Computed values

Within r2SCAN, Pt₃Bi₂Sb (Cmcm, no. 63) is found to have a bare intraband plasma frequency ħω_p of 5.74 eV, a minimum unscreened ħω_p over polarizations of 5.61 eV, a lowest plasmon energy of 13.58 eV, a LSPR quality factor −ε′/ε″ (λ = 633 nm) of 0.95, a solar absorptance of an opaque sample of 28 % and a luminous transmittance T_lum for a 10 nm thin film of 25 %.
Within r2SCAN, Sc₃CoGa₅ (P6̄2m, no. 189) is found to have a bare intraband plasma frequency ħω_p of 3.14 eV, a lowest plasmon energy of 14.99 eV, a solar absorptance of an opaque sample of 46 %, a luminous transmittance T_lum for a 10 nm thin film of 21 %, a width of the hyperbolic frequency range of 0.00 eV and an average interband ε₂ between 800 and 2500 nm of 28.
Nd2BiO2 (I4/mmm) was studied in r2SCAN, where its bare intraband plasma frequency ħω_p equals 4.38 eV, its minimum unscreened ħω_p over polarizations equals 0.21 eV, its lowest plasmon energy equals 2.15 eV, its above-plasmon transparency window width equals 0.47 eV, its solar absorptance of an opaque sample equals 49 % and its luminous transmittance T_lum for a 10 nm thin film equals 94 %.
Within r2SCAN, SrRuAgP (P4/nmm, no. 129) is found to have a bare intraband plasma frequency ħω_p of 3.77 eV, a minimum unscreened ħω_p over polarizations of 2.34 eV, a lowest plasmon energy of 12.82 eV, a LSPR quality factor −ε′/ε″ (λ = 633 nm) of 0.21, a solar absorptance of an opaque sample of 50 % and a luminous transmittance T_lum for a 10 nm thin film of 41 %.